La2MgPt4Sn3 (P-4m2) was studied in r²SCAN, where its mean Bader charge on lanthanum atoms equals 1.65 e, its mean Bader charge on magnesium atoms equals 1.54 e, its mean Bader charge on platinum atoms equals -1.52 e and its mean Bader charge on tin atoms equals 0.42 e.

Within r²SCAN, Sc4SiCBi (Cmcm) is found to have a mean Bader charge on scandium atoms of 1.55 e, a mean Bader charge on silicon atoms of -2.14 e, a mean Bader charge on carbon atoms of -2.28 e and a mean Bader charge on bismuth atoms of -1.78 e.

Ti2Ni2Zn3 (R-3m) was studied in r²SCAN, where its mean Bader charge on titanium atoms equals 1.35 e, its mean Bader charge on nickel atoms equals -1.09 e and its mean Bader charge on zinc atoms equals -0.17 e.

YAg6Al2 (P4/mmm) was studied in r²SCAN, where its mean Bader charge on yttrium atoms equals 1.66 e and its mean Bader charge on silver atoms equals -0.45 e.

Within r²SCAN+rVV10, Au2Se (Pn-3m) is found to have a mean Bader charge on gold atoms of 0.04 e and a mean Bader charge on selenium atoms of -0.08 e.

Within r²SCAN+U, CsVF5 (C2/c) is found to have a mean Bader charge on cesium atoms of 0.96 e, a mean Bader charge on vanadium atoms of 2.45 e and a mean Bader charge on fluorine atoms of -0.68 e.

K3HfS3 (C2/m) was studied in r²SCAN+rVV10, where its mean Bader charge on potassium atoms equals 0.80 e, its mean Bader charge on hafnium atoms equals 1.74 e and its mean Bader charge on sulfur atoms equals -1.38 e.

Within r²SCAN, BaB2TeO6 (R-3) is found to have a mean Bader charge on barium atoms of 1.69 e, a mean Bader charge on boron atoms of 2.40 e, a mean Bader charge on tellurium atoms of 2.50 e and a mean Bader charge on oxygen atoms of -1.50 e.